Computed values

Within AM05, Au$_{4}$BiIn$_{2}$Sb (space group Fmmm, #69) (remark: doubtful: it includes the strain energy of another functional's geometry) is found to have a heat of formation of -0.1 eV/atom.
CsK4CuO2Se (space group P4/mmm) (-1.5% uniaxial strain along [001]) was studied in DFT-PBEsol, where its E$_{strain}$ equals 1.170 meV atom⁻¹ and its axial stress under uniaxial loading (tensile positive) equals -0.904 GPa.
ordered SrGaAlTe$_{0.5}$S$_{3.5}$ (space group Cm, #8) was studied in PET-MAD-S 1.6 (machine-learned potential), where its shear modulus (VRH average) equals 20.89 GPa, its VRH-averaged elastic modulus E equals 52.55 GPa, its highest phonon frequency at q = 0 for the cell used in the calculation equals 469.1 1/cm, its enthalpy of mixing ΔH$_{mix}$ from the P4/nbm end members SrGaAlTe$_{4}$ and SrGaAlS$_{4}$ equals 20.56 meV atom⁻¹, its Poisson's ratio (Hill) equals 0.258 and its speed of sound (longitudinal, polycrystalline) equals 4.308 km s⁻¹.
BaPdZn$_{3}$ (space group I4mm, #107) was studied in DFT-PBEsol, where its lowest zone-center optical phonon frequency (negative if imaginary) equals 59.64 1/cm.
Ac$_{2}$Br$_{2}$SSe (space group P$\bar{4}$m2, #115) ((001)-plane biaxial strain: +1.5%, cell clamped out of plane) was studied in DFT-r2SCAN (remark: without LO-TO splitting), where its highest-frequency Γ mode without LO–TO splitting equals 205 1/cm.
Within DFT-r2SCAN, ordered LiIn$_{0.5}$Ga$_{0.5}$Se$_{2}$ (space group I$\bar{4}$, #82) is found to have a lowest zone-center optical phonon frequency (negative if imaginary) of 69.70 1/cm, an average ε$_{∞}$ of 5.339, an isotropically averaged refractive index n(λ → ∞) of 2.311 and a birefringence Δn (n$_{e}$ − n$_{o}$) of 0.082.
Within r2SCAN+SOC, C$_{3}$Nb$_{3}$Zr (space group R3m, #160) (pressurized to 4.5 GPa) (remark: doubtful: the average over energy may be far from the value at the Fermi level itself, and can even change the other way) is found to have a DOS near E$_{F}$ (about ±0.2 eV) of 0.621 states/eV per atom.
Li5PO (space group P4/mmm) was studied in DFT-HSE06, where its computed bandgap equals 1.3 eV.
Within r2SCAN+D3(BJ), CaHfO$_{7}$Si$_{2}$ (space group C2, #5) is found to have a lowest zone-center optical phonon frequency (negative if imaginary) of 77.25 1/cm, an average ε$_{∞}$ of 3.111 and an isotropically averaged refractive index n(λ → ∞) of 1.764.
Al$_{2}$Se$_{6}$Zn$_{3}$ (space group R3, #146) was studied in SevenNet-0 (machine-learned potential), where its heat of formation equals -0.8 eV/atom.
Within DFT-r2SCAN, BaCa$_{3}$MgTe$_{5}$ (space group Cm, #8) is found to have a bulk modulus of 35 GPa.
ordered AlP$_{0.25}$As$_{0.5}$Sb$_{0.25}$ (space group Pmm2, #25) was studied in GFN1-xTB (tight binding) (remark: without LO-TO splitting), where its highest-frequency Γ mode without LO–TO splitting equals 413 1/cm.